compound; functional; result
Pm-3m FeNi₃(100)/Pa-3 SrN₂O₆(100) junction; r²SCAN+rVV10; "shortest distance across 1.77 Å; interface dipole 0.0572 eV"
Pm-3n trimolybdenum silicide (100)/R-3 CaMgC₂O₆(10-14) junction; r²SCAN+rVV10; "shortest distance across 2.30 Å; interface dipole 1.23 eV"
Pnnm nickel diantimonide (101)/P4₂/mnm germanium dioxide (100) junction; r²SCAN+rVV10; "shortest distance across 2.32 Å; interface dipole -1.35 eV"
Fm-3m rhodium(100)/Cmcm Gd₃NbO₇(010) junction; r²SCAN+rVV10; "shortest distance across 2.02 Å; interface dipole 0.423 eV"
Pm-3m yttrium hexaboride (111)/C2/c CaGa₄O₇(110) junction; r²SCAN+rVV10; "shortest distance across 1.49 Å; interface dipole 0.283 eV"
Fm-3m Yb(111) on F-43m BP(111)B; r²SCAN+rVV10; "shortest distance across 2.88 Å; interface dipole -2.04 eV"
Fm-3m Au(100) on Fm-3m LaP(100); r²SCAN+rVV10; "shortest distance across 2.41 Å; interface dipole 1.52 eV"
Fm-3m hafnium nitride (100)/Pnnm ruthenium diarsenide (101) junction; r²SCAN+rVV10; "shortest distance across 2.58 Å; interface dipole -2.64 eV"
P6₃/mmc titanium(0001)/Fm-3m barium fluoride (111) junction; r²SCAN+rVV10; "shortest distance across 2.13 Å; interface dipole 3.18 eV"
Fm-3m silver(111)/Fm-3m terbium nitride (100) junction; r²SCAN+rVV10; "shortest distance across 2.45 Å; interface dipole 1.61 eV"
P6₃/mmc cadmium(10-10)/F-43m zinc selenide (110) junction; r²SCAN+rVV10; "shortest distance across 2.68 Å; interface dipole -0.552 eV"
Pm-3m SrTl(111)/Cmc2₁ Zn₂PN₃(100) junction; r²SCAN+rVV10; "shortest distance across 2.53 Å; interface dipole -1.75 eV"
Im-3m molybdenum(110)/Fm-3m argon(110) junction; r²SCAN+rVV10; "shortest distance across 3.76 Å; interface dipole 0.343 eV"
Im-3m Nb(110) on Pnma Zr3N4(101); r²SCAN+rVV10; "shortest distance across 2.09 Å; interface dipole 1.53 eV"
P4/mmm iron platinum (001)/I4₁/a strontium tungstate (001) junction; r²SCAN+rVV10; "shortest distance across 1.97 Å; interface dipole 0.936 eV"
Cmcm nickel monoboride (110)/Fm-3m barium oxide (100) junction; r²SCAN+rVV10; "shortest distance across 1.98 Å; interface dipole 2.83 eV"
P4/mmm TiAlN₂(001) [rock salt (100)]/F-43m beryllium sulfide (110) junction; r²SCAN+rVV10; "shortest distance across 2.63 Å; interface dipole -2.20 eV"
P6₃/mmc molybdenum ditelluride (0001)/Fd-3m silicon(111) junction; r²SCAN+rVV10; shortest distance across 2.82 Å
Fm-3m rhodium(110)/Ia-3 dysprosium oxide (110) junction; r²SCAN+rVV10; "shortest distance across 2.03 Å; interface dipole 1.90 eV"
Cmc2₁ Ag₅SbS₄(010)/Fd-3m carbon(111) junction; r²SCAN+rVV10; shortest distance across 1.83 Å
P4/mmm iron platinum (100)/Fd-3m lanthanum hafnate (110) junction; r²SCAN+rVV10; "shortest distance across 2.10 Å; interface dipole 1.62 eV"
Fm-3m Au(100) on F-43m CdTe(100); r²SCAN+rVV10; "shortest distance across 2.71 Å; interface dipole -0.461 eV"
F-43m zinc sulfide (100)/R-3c lanthanum aluminate (01-12) junction, fit 3; r²SCAN+rVV10; shortest distance across 1.88 Å
Fm-3m copper(111)/R-3m RbTmO₂(0001) junction; r²SCAN+rVV10; "shortest distance across 3.46 Å; interface dipole 3.34 eV"
P6/mmm NbAu₂(10-10)/P2₁2₁2₁ barium metasilicate (001) junction; r²SCAN+rVV10; "shortest distance across 2.18 Å; interface dipole 3.79 eV"
Pm-3m Ba₃SnO(100)/P4₂/nmc zirconia(100) junction; r²SCAN+rVV10; "shortest distance across 2.02 Å; interface dipole -0.0820 eV"
Pm-3m TiRu(110)/C2/m alumina(100) junction; r²SCAN+rVV10; "shortest distance across 2.19 Å; interface dipole 1.35 eV"
I4/mmm indium(110)/F-43m zinc sulfide (100) junction; r²SCAN+rVV10; "shortest distance across 2.60 Å; interface dipole -0.101 eV"
P63/mmc Ru(10-10) on R-3c NaNO3(10-14); r²SCAN+rVV10; "shortest distance across 2.18 Å; interface dipole 1.18 eV"
P2₁3 rhodium silicide (110)/Fd-3m silicon(110) junction; r²SCAN+rVV10; "shortest distance across 2.26 Å; interface dipole 0.0309 eV"
Pm-3m CoGa(110) on P2/c GdTaO4(001), fit 3; r²SCAN+rVV10; "shortest distance across 1.98 Å; interface dipole 0.787 eV"
Pnma dinickel silicide (101)/R-3m Bi₂Te₂Se(0001) junction; r²SCAN+rVV10; "shortest distance across 2.41 Å; interface dipole 0.541 eV"